OH-terminated amorphous SiO₂ (4.1 OH nm⁻²), 1,2-ethanedithiol adsorbed, at a gas pressure of 10 Pa, in a 1.45 nm² simulation cell by transition-state theory on HSE06-D3(BJ)//r2SCAN+rVV10 (remark: not checked against measurements; one patch of a glass that a learned potential made; the slab has a lower form) => log10(equilibrium coverage) of the molecularly adsorbed species at 250 °C, as a fraction of sites and with reactions neglected -3.4
β-Si3N4(0001) with 6.0 OH and 6.0 NH per nm², carrying the product of O-H* + MoO2Br2 → O-MoO2Br* + HBr, H2 adsorbed, at a gas pressure of 10 Pa, in a 1.50 nm² simulation cell by transition-state theory on r2SCAN+rVV10 (remark: not checked against measurements; the reference surface relaxed to a lower form; the slab has a lower form) => log10(equilibrium coverage) of the molecularly adsorbed species at 250 °C, as a fraction of sites and with reactions neglected -8.0
clean ruthenium (0001) surface, MoCl5 adsorbed on a full inhibitor layer of pyridine (bound by pyridine → pyridine*; 2.5 per nm²), at a gas pressure of 10 Pa, in a 1.57 nm² simulation cell by transition-state theory on r2SCAN+rVV10 (remark: not checked against measurements; with estimated vibrations) => log10(equilibrium coverage) of the molecularly adsorbed species at 400 °C, as a fraction of sites and with reactions neglected 0.0